Computed values

NaInTe2 (I4/mcm) was studied in r2SCAN+rVV10, where its theoretical band gap equals 0.96 eV.
SrCaBN2H (Pnma) was studied in DD-r2SCANH with spin-orbit coupling, where its theoretical band gap equals 4.78 eV.
Within HSE06+D3, CuIn2(AsF6)F8 (P-1) is found to have a theoretical band gap of 2.90 eV.
Within r2SCAN, Zr3AsN3 (P63/mcm) is found to have a theoretical band gap of 0.00 eV.
When GeS2 (amorphous) is measured, the optical gap is 3.07 eV. germanium disulphide (I4̄2d, tetragonal) was studied in DD-RSH-CAM with spin-orbit coupling, where its theoretical band gap equals 4.52 eV.
Within DD-r2SCANH with spin-orbit coupling, AsTeSe2 (P1) is found to have a theoretical band gap of 1.40 eV.
NiZnSi₂O₆ (C2/c, monoclinic) was studied in r2SCAN+U, where its theoretical band gap equals 3.88 eV.
Experimentally, Si0.5Ge0.5 (alloy, amorphous) has an optical gap of 1.43 eV (film, hydrogenated a-Si,Ge:H, about 50 at.% Ge, magnetron sputtered, Tauc plot). GeSi (I-4m2) was studied in HSE06, where its theoretical band gap equals 0.86 eV.